| Formula | Case | Theory | Remark | Shift in adsorption energy vs. the clean surface (positive if weaker) [eV] |
|---|---|---|---|---|
| AlH3(N(CH3)3) adsorbed on Al/Ni-terminated NiAl(110) precovered with 3.7 (Cp) per nm² | in-plane cell area 1.64 nm² | RPBE//rev-vdW-DF2 | the same calculation in rev-vdW-DF2 missed its lab check on clean surfaces; the clean surface's cell may differ in width | 1.59 |
| O-precovered Ru(0001) (9.8 O per nm²) with adsorbed Ru(PF3) | in-plane cell area 1.02 nm² | rev-vdW-DF2 | this method missed its lab check on clean surfaces; a bond is so stretched that an adsorbate may be little more than its pieces; a ligand is bound by another atom than usual | 0.95 |
| O-precovered Mo(110) (11.4 O per nm²) with adsorbed Mo(C6H6)(CO)3 | in-plane cell area 1.75 nm² | optB88-vdW//rev-vdW-DF2 | the same calculation in rev-vdW-DF2 missed its lab check on clean surfaces; the layer rearranges into a higher form than its reference, and a lower one may exist; it may split as it lands; the layer has a lower arrangement that the search missed | 3.32 |
| SiH3N(CH3)2 adsorbed on the Si-terminated (111) face of CoSi2 after preadsorption of 3.6 N(CH3)2 species per nm² | in-plane cell area 1.12 nm² | RPBE//rev-vdW-DF2 | the same calculation in rev-vdW-DF2 missed its lab check on clean surfaces; it binds differently on the clean surface | 0.30 |
| PF3 adsorbed on Ni/Si-terminated NiSi(111) precovered with 13.0 Si per nm² | 1.54 nm² cell | r2SCAN+rVV10//rev-vdW-DF2 | the same calculation in rev-vdW-DF2 missed its lab check on clean surfaces; the search may have missed a lower arrangement of the layer; the clean surface's cell may differ in width | 0.71 |
| Rh(acac) adsorbed on Rh(111) precovered with 2.5 I per nm² | 1.57 nm² cell, acac: acetylacetonate | rev-vdW-DF2 | this method missed its lab check on clean surfaces; the clean surface's cell may differ in width | -0.19 |
| Si3H8 adsorbed on Ru/Si-terminated CsCl-type RuSi(110) precovered with 1.2 dmbd per nm² | 1.7 nm² cell, dmbd: 2,3-dimethylbutadiene | RPBE//rev-vdW-DF2 | the same calculation in rev-vdW-DF2 missed its lab check on clean surfaces; an adsorbate has partly split; it may split as it lands; the clean surface's cell may differ in width | 0.32 |
| N2H4 adsorbate on Ir(111) with an existing adlayer of 1.2 C5H4Me per nm² | in-plane cell area 1.61 nm² | rev-vdW-DF2 | this method missed its lab check on clean surfaces; the clean surface's cell may differ in width | 0.30 |
| SiI3 adsorbed on Co/Si-terminated CoSi(100) precovered with 7.7 O per nm² | 1.17 nm² cell | optB88-vdW//rev-vdW-DF2 | the same calculation in rev-vdW-DF2 missed its lab check on clean surfaces; the surface itself rearranges; the layer rearranges into a lower form than its reference; an adsorbed state may be short-lived; the layer has a lower arrangement that the search missed | 0.60 |
| SiH4* on Si-terminated C54-TiSi2(111) precovered by Cl* at 10.3 nm⁻² | in-plane cell area 1.36 nm² | rev-vdW-DF2 | this method missed its lab check on clean surfaces; the surface itself rearranges; the layer rearranges into a lower form than its reference; a pose with a barely broken bond is lower; an adsorbed state may be short-lived; the layer has a lower arrangement that the search missed; may include a further rebuilding of the surface | 0.00 |